DFT results

α-cristobalite SiO2(101) with 4.9 single silanols per nm², band of the symmetric C-H stretch of CH3 bonded to O (one mode per cell) at the reacting site after the step O-H* + SiMe3(OMe) → O-SiMe2(OMe)* + CH4, 1.6 nm² cell by r2SCAN+rVV10 (remark: such values missed their lab check in r2SCAN+rVV10; the product may have lower forms) => harmonic wavenumber 3006 cm-1, fundamental frequency in the Morse oscillator model 2876 cm-1, ν̃_harm with H replaced by ²H 2152 cm-1
adsorbate-free Rh(111), band of the antisymmetric deformation of CH3 bonded to N (the higher in wavenumber of 2 such; 2 modes per cell) at the reacting site before the step NMe2* + H* → HNMe2 (earlier: HNMe2 dissociates at a bond to H), 1.0 nm² surface cell by rev-vdW-DF2 (remark: such values missed their lab check in r2SCAN+rVV10) => ω_harm (intensity-weighted mean) 1423 cm-1
otherwise H-saturated Si(110) surface, band of the Si-H stretch of SiH bonded to three Si (2 modes per cell) beside the reacting site before the step SiHCl3(g) → SiHCl2* + Cl* (at two bonded surface atoms (bare Ge and bare Ge)), 1.3 nm² surface cell by r2SCAN+rVV10 => ω_harm (intensity-weighted mean) 2155 cm-1, fundamental frequency in the Morse oscillator model 2076 cm-1, ν̃_harm with H replaced by ²H 1550 cm-1
adsorbate-free Ru(0001), band of the antisymmetric deformation of CH3 bonded to three Ru (2 modes per cell) at the reacting site after the step OMe* → O* + CH3* (earlier: OMe is adsorbed alone), 1.0 nm² surface cell by r2SCAN+rVV10 (remark: such values missed their lab check in r2SCAN+rVV10; the product may have lower forms) => ω_harm (intensity-weighted mean) 1320 cm-1, ν̃_harm with H replaced by ²H 958 cm-1